DFT results

Task: estimate the mBJ result for O8PbSn5 (space group P-1, no. 2).
Answer: electron band mass 1.05 m_0

Task: estimate the MACE-MPA-0 (machine-learned potential) result for a Nb_i[0] center in Ba3MgNbO9Ta (space group P3m1, no. 156) (supercell size: 30 atoms, reference: pure elements) (remark: doubtful).
Answer: E_form 6.42 eV

Q: What does GGA-PBEsol give for the (11-20) surface of CdAl4Sb4S (space group R3m) (4.3 Å film)?
A: The calculated minimum direct band gap is 1.725 eV.

Q: What does PET-OMat-S (machine-learned potential) give for FeNi2Rh (space group I4/mmm, no. 139)?
A: The softest optical mode frequency at q = 0 (negative if unstable) is 172.9 cm^-1.